Calculated properties

At the PBEsol ΔSCF on r2SCAN+rVV10 geometries level, an S atom (bonded to 4 Mo of the surface) of reacted SOCl2 (split into S (on Mo), O (on Mo) and 2 × Cl (on Mo)) on bare (110)-oriented molybdenum surface (coverage = 0.89/nm2) (remark: not checked against measurements; other products may be lower) shows a core-level S 2p3/2 binding-energy shift (relative to S bonded to O and 2 Cl in gaseous SOCl2, after adding the adsorbate-free surface's work function) of -7.62 eV.